First-principles data

Q: What does HSE06 give for the Cl interstitial in rock salt MgO?
A: The distance from the Cl atom to its nearest neighbour, Mg (charge -1) is 2.16 Å.